First-principles data

Task: estimate the PBE+D3 result for In4Al3P3As4 (space group R3m).
Answer: mh* (harmonic average over directions) 0.160 mₑ

Q: What does DFT (PBE) give for orthorhombic Cr2CoB2 (space group Pnma)?
A: The largest local magnetic moment (spin contribution) is 0.000 μ_B.

Q: What does SCAN give for HgZnS2 (space group Cm) (+3% uniaxial strain along [010], other dimensions held)?
A: The mh* (harmonic average over directions) is 0.309 mₑ.

Task: estimate the DFT (PBE) result for monoclinic Fe2PtPdNi2 (space group P2/m) ([001], [010] shear strain component = +2.25%).
Answer: density of states within about 0.2 eV of the Fermi energy 0.866 states/eV per atom, spin polarization near the Fermi level -57.88 %, largest local magnetic moment (spin contribution) 2.901 μ_B, strain energy 1.275 meV per atom and shear stress 1.400 GPa